Rb₅NaC₂O₆F₂ (Pm, no. 6) / HSE (remark: doubtful) / harmonic mean of the directional hole effective masses: 6.496 m0
LaCuO₃ (Ama2, no. 40) / r²SCAN / harmonic mean of the directional hole effective masses: 6.121 m0
CsRbHgO₂ (I4mm, no. 107) / TASK (remark: doubtful) / harmonic mean of the directional hole effective masses: 2.308 m0
NaLi₂N₉ (C2/m, no. 12) / r²SCAN (remark: doubtful) / harmonic mean of the directional hole effective masses: 2.050 m0
CsCdP (P63/mmc) / r²SCAN+rVV10+SOC / harmonic mean of the directional hole effective masses: 0.145 m0
SrMnF6 (R-3m) / r²SCAN / harmonic mean of the directional hole effective masses: 4.260 m0 / maximum spin magnetic moment on a single atom: 2.565 μ_B
GeBi2Se4 (R-3m) / HLE17 / harmonic mean of the directional hole effective masses: 0.341 m0
Na₃As (sodium arsenide) (Pm3̄m, no. 221) / PBEsol+D3(BJ) / harmonic mean of the directional hole effective masses: 1.269 m0
YSeF (yttrium fluoroselenide) (P4/nmm, no. 129) / GGA-PBEsol / harmonic mean of the directional hole effective masses: 0.411 m0 / Voigt–Reuss–Hill shear modulus: 54.92 GPa / Young's modulus E in the Hill approximation: 139.6 GPa / elastic constant C11: 168.1 GPa / elastic constant C12: 72.08 GPa
InGa₂Al₃P₆ (Pmm2, no. 25) / r²SCAN / harmonic mean of the directional hole effective masses: 0.383 m0
CuGaC₄P₃N (R3m, no. 160) / GAM / harmonic mean of the directional hole effective masses: 2.003 m0
half-Heusler NbIrSn / TASK (remark: doubtful) / harmonic mean of the directional hole effective masses: 0.668 m0
LiFeBr₄ (Cmmm, no. 65) / r²SCAN (remark: doubtful: it relaxed to a cell whose proportions differ from the given one's by over 8%) / harmonic mean of the directional hole effective masses: 1.259 m0 / highest Γ-point phonon frequency of the simulation cell: 328.8 cm⁻¹ / maximum spin magnetic moment on a single atom: 3.963 μ_B
KGeAs (P3m1, no. 156) / r²SCAN / harmonic mean of the directional hole effective masses: 0.311 m0
SrPbSb₂O₄Cl₂ (Amm2, no. 38) / r²SCAN / harmonic mean of the directional hole effective masses: 3.298 m0
BaGeP₂ (I4̄2d, no. 122) / GGA-PBEsol / harmonic mean of the directional hole effective masses: 0.343 m0 / Voigt–Reuss–Hill shear modulus: 23.75 GPa / Young's modulus E in the Hill approximation: 61.68 GPa / elastic constant C11: 111.0 GPa / elastic constant C12: 55.29 GPa
YTeCl (P4/nmm) / LDA / harmonic mean of the directional hole effective masses: 0.336 m0
LiInS₂ (lithium thioindate) (P3m1, no. 156) / r²SCAN / harmonic mean of the directional hole effective masses: 0.681 m0
Sr₂SnPbBr₈ (C2/m, no. 12) / LDA / harmonic mean of the directional hole effective masses: 0.751 m0 / Voigt–Reuss–Hill shear modulus: 10.31 GPa / Young's modulus E in the Hill approximation: 27.68 GPa / highest Γ-point phonon frequency of the simulation cell: 175.2 cm⁻¹ / E_mix (ref. SrSnBr₄ and SrPbBr₄, both P2/m): 0.055 meV/atom / Voigt-Reuss-Hill Poisson ratio ν_VRH: 0.342
TlMgBiBr6 (P312) / LAK / harmonic mean of the directional hole effective masses: 2.067 m0
Sc₂S₂Se (Immm, no. 71) / GGA-PBEsol / harmonic mean of the directional hole effective masses: 0.308 m0 / Voigt–Reuss–Hill shear modulus: 36.51 GPa / Young's modulus E in the Hill approximation: 90.75 GPa / Voigt-Reuss-Hill Poisson ratio ν_VRH: 0.243 / speed of sound (longitudinal, polycrystalline): 5.518 km/s
Li₃Nb₂VCo₃Al₃ (Imm2, no. 44) / LDA (remark: doubtful: the gap is so narrow that the bands may be inverted) / harmonic mean of the directional hole effective masses: 0.339 m0
KHClI (Pm, no. 6) / GGA-PBEsol (remark: doubtful) / harmonic mean of the directional hole effective masses: 1.367 m0
Ca₂PdO₄ (Cmmm, no. 65) / GGA-PBEsol (remark: doubtful) / harmonic mean of the directional hole effective masses: 1.834 m0